DFT results

| formula | system | theory | remark | result |
|---|---|---|---|---|
| a-HfO2 slab with 6.7 surface OH per nm² | H2O adsorbed on a full inhibitor layer of 3-hexyne (bound by hexyne + H* → C6H11*; 2.5 per nm²), A = 1.19 nm² per cell | HSE06-D3(BJ)//r2SCAN+rVV10 | r2SCAN+rVV10 missed its lab check on layers' densities and losses; one patch of a glass that a learned potential made | energy of molecular adsorption, with negative values meaning bound -0.88 eV |
| Si replacing Hf in amorphous HfO2 between platinum (111) electrodes | amorphous HfO2 region, 3.2 Å away from the last atomic plane of the electrode at interface 1, bonded to 6×O, 9.9×10¹³ cm⁻² | PBEsol | one site in one model; not checked against measurements | defect formation energy (DFE) at the electrode EF for Si and Hf(hcp) reservoirs 2.40 eV |